{"compound": "a-HfO₂ with an OH site density of 6.7 sites/nm²", "system": "reaction [C5H9O2]* + HfCl4 → Cl* + [C5H9O2]HfCl3* at a full inhibitor layer of pivalic acid (bound by tBuCOOH + OH* → C5H9O2* + H2O; 3.3 per nm²), 1.19 nm² supercell", "method": "r2SCAN+rVV10", "remark": "not checked against measurements; one patch of a glass that a learned potential made", "reaction energy (from the separated reactants to the adsorbed products) [eV]": -1.53}